{"compound": "IrAl (CsCl prototype), Σ3 (111)[11̄0] symmetric tilt GB, N interstitial", "system": "1 solute atom per 0.62 nm²", "method": "r2SCAN", "remark": "not checked against measurements", "minimum segregation energy over all sites, referenced to an interstitial site in bulk IrAl (negative = attractive) [eV]": -2.29}